DFT results

GGA-PBEsol predicts that Na incorporated on the Ti sublattice (15-fold site) in pentatitanium trisilicide (Ti₅Si₃) in P6₃/mcm, No. 193 (1 out of 20) has an electronic density of states near the Fermi level (within about 0.4 eV) of 0.688 states/eV per atom.
HSE predicts that a neutral Cu-site vacancy in Ag₄CuIn in P4/mmm, No. 123 (pure-element reservoirs, 24-atom supercell) (remark: doubtful: it includes the strain energy of another functional's geometry) has a formation enthalpy of 0.5 eV.
optB88-vdW predicts that Cu incorporated on the Hf sublattice in dihafnium sulfide (Hf₂S) in P6₃/mmc, No. 194 (1 out of 16) (remark: doubtful: it includes the strain energy of another functional's geometry) has a ΔE_sub of 1.5 eV.
r²SCAN predicts that Cd substituting for Ga in Sc5Ru4Ga in P4/mmm (1 in 4) has an a-axis length of 3.233 Å, a unit-cell edge length c of 16.23 Å, a ⟨d⟩ from the doped site to its 14 NNs of 3.092 Å and a ΔV/V (per-atom volumes) of 0.930 %.
HSE gives V substituting for Mo in W4Mo in I4/m (1 in 5) an electronic density of states near the Fermi level (within about 0.4 eV) of 0.358 states/eV per atom.
N12-SX predicts that the (10-10) surface of α-UO3 in P-3m1 (9.8 Å film) has a valence band maximum below the vacuum level of 8.3 eV.
HSE gives Nb incorporated on the Mo sublattice (next to 1 Mo and 7 Ta) in Ta₄Mo₃ in R3m, No. 160 (1 out of 12) (remark: doubtful: it includes the strain energy of another functional's geometry) a ΔE_sub of 0.4 eV.
PET-OMat-S (machine-learned potential) gives Pd incorporated on the Pt sublattice (site 2 of 4) in Hf₂Pt₉Zn in P4/mmm, No. 123 (1 out of 18) a ΔE_sub of 0.2 eV.
GGA-PBEsol gives neutral interstitial Se in Ni₃InSnSe₂ in R-3m, No. 166 (pure-element reservoirs, 28-atom supercell) a formation enthalpy of 2.7 eV.
GGA-PBEsol gives a (001)-oriented surface of FePt₂ in I4/mmm, No. 139 (22.6 Å thick film) a surface energy σ of 1.9 J m⁻².
MACE-MPA-0 (machine-learned potential) predicts that CoNiAuAgSn₄ in Cm, No. 8 has a polycrystalline shear wave velocity of 1.922 km/s and a Debye temperature from elastic constants of 235.2 K.
BEEF-vdW gives a neutral Ta antisite on the Mo site (site 3 of 3) in ordered Ta₀.₂Nb₀.₈Mo in P4/mmm, No. 123 (40-site supercell) an electronic density of states near the Fermi level (within about 0.4 eV) of 0.775 states/eV per atom.
GGA-PBEsol gives neutral interstitial vanadium in Ti₉VSi₆ in P312, No. 149 (pure-element reservoirs, 32-atom supercell) a formation enthalpy of 2.4 eV.
MS-B86bl gives La₂Cu₃Pd₃Al in P1, No. 1 an electronic density of states near the Fermi level (within about 0.4 eV) of 0.495 states/eV per atom.
rVV10 gives a neutral Ti antisite on the Sn site (site 1 of 2) in TiSn₂PtSe₈ in P1, No. 1 (24-site supercell) an electronic density of states near the Fermi level (within about 0.4 eV) of 0.354 states/eV per atom.
r²SCAN+SOC predicts that a neutral Hf-site vacancy (site 1 of 3) in Hf₅TiC₂N₄ in P-3m1, No. 164 (36-site supercell) has an electronic density of states near the Fermi level (within about 0.4 eV) of 0.203 states/eV per atom.
r²SCAN predicts that a (101)-oriented surface of CrCuAl in P4/nmm, No. 129 (8.3 Å thick film) has a surface energy σ of 2.4 J m⁻².
r²SCAN+rVV10 gives a sheet of Ag₂WSe₄ a valence band maximum below the vacuum level of 5.3 eV.
r²SCAN+D4 gives Ca₃Sb₂P in P6₃, No. 173 a formation energy per atom of -1.1 eV/atom.
PBEsol+DMFT gives Hf₃TiZn in Cmcm, No. 63 a maximum PM-phase persistent d-shell moment of 0.309 μ_B, a largest instantaneous d-shell moment m_inst of 1.647 μ_B and a quasi-particle mass in units of the bare band mass of 1.097.
BEEF-vdW predicts that a (100)-oriented surface of CaNiSi₃ in I4mm, No. 107 (8.1 Å thick film) has a work function Φ of 4.3 eV.
PBEsol+DMFT predicts that Cr3Ge in Pm-3n has a maximum PM-phase persistent d-shell moment of 0.193 μ_B and a largest instantaneous d-shell moment m_inst of 1.960 μ_B.
HSE gives a sheet of ordered MoSe₀.₅Te₁.₅ in Cm, No. 8 (2-layer slab) a computed E_g^dir of 1.291 eV and a harmonic average of the effective mass of holes over crystal directions of 0.616 m₀.
r²SCAN gives a neutral V vacancy (site 1 of 2) in V4AuCuC2 in P-6m2 (32-atom cell) a mean radial shift ⟨Δr⟩ of the defect's first neighbours (negative if inward) of 0.043 Å and a maximum atomic displacement in the host lattice of 0.141 Å.
SevenNet-l3i5 (machine-learned potential) predicts that Zr substituting for Ti in TiCl2 in Fmm2 (1 in 12) (remark: doubtful: it includes the strain energy of another functional's geometry) has a ΔE_sub of -0.7 eV.
WC gives a neutral Au-site vacancy (next to 5 Au and 5 Mn) in Mn₂Au₃Al in P4mm, No. 99 (pure-element reservoirs, 24-atom supercell) (remark: doubtful: it includes the strain energy of another functional's geometry) a formation enthalpy of 1.8 eV.
r²SCAN gives MgZnBiSbN₄ in Pc, No. 7 an average volume per atom of 15 A^3/atom.
DFT-LDA gives the (100) surface of MgZnS2 in Pnma (9.4 Å film) (remark: doubtful: it includes the strain energy of another functional's geometry) a surface energy σ of 0.5 J m⁻².
PET-OMAD-S (machine-learned potential) predicts that a (110)-oriented surface of Ti₅Se₄ in I4/m, No. 87 (20.3 Å thick film) has a surface energy σ of 0.6 J m⁻².
GGA-PBEsol gives Ni incorporated on the Co sublattice in L12 TaCo₃ in Pm-3m, No. 221 (1 out of 24) an a-axis length of 3.591 Å, a ⟨d⟩ from the doped site to its 12 NNs of 2.545 Å and a ΔV/V (per-atom volumes) of 0.112 %.
r²SCAN predicts that a neutral C-site vacancy in V₃SiC in Pnma, No. 62 (pure-element reservoirs, 40-atom supercell) has a formation enthalpy of 2.1 eV.
r²SCAN+D3(BJ) gives O incorporated on the S sublattice (site 2 of 3) in In₆TeS₃Se₂ in P3m1, No. 156 (1 out of 9) an a-axis length of 3.975 Å, a unit-cell edge length c of 24.88 Å, a ⟨d⟩ from the doped site to its 3 NNs of 2.168 Å and a ΔV/V (per-atom volumes) of -1.863 %.